We ran r2SCAN+U on LiCr2F6 (Pc) and found that its ρ is 3.67 g cm⁻³ and its decomposition energy (negative if stable) is 6 meV atom⁻¹.
When orthorhombic K₅Cu₄O₉ (Immm, #71) is calculated with r²SCAN, the calculated E_g (direct) is 1.08 eV.
We ran PBE on monoclinic Na₃Mg₂SbO₆ (C2/m, #12) and found that its enthalpy of formation is -2.01 eV per atom.
When tetragonal Ba₂NbMoO₆ (P4₂/mmc, #131) is calculated with r2SCAN+U, the ρ is 6.66 g cm⁻³ and the decomposition energy (negative if stable) is 37 meV atom⁻¹.
We ran r²SCAN on monoclinic Rb₂MgHfS₄ (C2, #5) and found that its electronic contribution to the dielectric constant from r2SCAN is 3.35.
When monoclinic CaCoO₃ (P2₁/c, #14) is calculated with r2SCAN+U, the V/N is 10.7 Å3/atom.
We ran r²SCAN on cubic ScVAl₄ (F4̄3m, #216) and found that its net magnetization is 0.17 μB/atom.
When rhombohedral LiMnH₃ (R3c, #161) is calculated with r²SCAN, the net magnetization is 0.00 μB/atom.
When Rb2O2 (P-62m) is calculated with r²SCAN, the modulus of rigidity is 12 GPa and the modulus of elasticity is 33 GPa.
We ran r²SCAN on Li2CdSnS4 (Pmn21) and found that its ρ is 3.39 g cm⁻³, its decomposition energy (negative if stable) is -11 meV atom⁻¹ and its E_coh is 3.43 eV per atom.
When orthorhombic VO(OH) (Pmn2₁, #31) is calculated with r2SCAN+rVV10, the ρ is 4.31 g cm⁻³, the decomposition energy (negative if stable) is 12 meV atom⁻¹, the E_coh is 5.34 eV per atom and the DOS at E_F is 0.32 per eV per atom. Measurements on VO(OH) (montroseite, Pnma) find a density of 4 g/cm³.
We ran r2SCAN+U on NaCrF₃ perovskite and found that its calculated E_gap is 1.81 eV.
When rhombohedral Sr₂Zn₂HfN₄ (R3̄m, #166) is calculated with r²SCAN, the net magnetization is 0.00 μB/atom.
We ran r2SCAN+rVV10 on K2NiF4 (I4/mmm) and found that its largest atom-resolved magnetic moment is 1.68 Bohr magnetons, its J_s is 0.00 T and its lowest energy among non-FM spin configurations, referenced to FM is -83 meV per magnetic atom. Measurements on it find an ordered moment of 2 μB (K2NiF4 type, for Ni).
We ran PBE on orthorhombic Ti₃Sb (Cmcm, #63) and found that its net magnetization is 0.00 μB/atom.
We ran HSE06 on tetragonal MgNiO₂ (P4/mmm, #123) and found that its V/N is 9.1 Å3/atom.
We ran r²SCAN on tetragonal CuGaF₆ (P4₂nm, #102) and found that its ρ is 4.53 g cm⁻³, its decomposition energy (negative if stable) is 41 meV atom⁻¹ and its E_coh is 3.74 eV per atom.
We ran r2SCAN+rVV10 on K3TaO2F4 (Imm2) and found that its V/N is 17.5 Å3/atom.
We ran PBE on tetragonal EuCo₂Os₂B₄ (P4̄, #81) and found that its V/N is 11.7 Å3/atom.
We ran r2SCAN+rVV10 on triclinic Ag₃Au₂In₅Se₁₀ (P1, #1) and found that its ρ is 6.38 g cm⁻³, its decomposition energy (negative if stable) is 35 meV atom⁻¹ and its E_coh is 3.31 eV per atom.
We ran r2SCAN+rVV10 on YIrI (P-3m1) and found that its net magnetization is 0.00 μB/atom.
We ran PBE on tetragonal VPt₈ (I4/mmm, #139) and found that its ρ is 19.43 g cm⁻³, its decomposition energy (negative if stable) is -69 meV atom⁻¹, its E_coh is 5.80 eV per atom and its DOS at E_F is 1.09 per eV per atom.
When tetragonal Ca₂CoH₅ (I4mm, #107) is calculated with HSE06, the calculated E_gap is 1.24 eV.
We ran r²SCAN on Na3PO4 (Pmn21) and found that its ρ is 2.51 g cm⁻³, its decomposition energy (negative if stable) is 13 meV atom⁻¹ and its E_coh is 4.60 eV per atom. Experimentally, Na3PO4 (P-421c) has a cohesive energy of 3550.7 kJ/mol (298 K).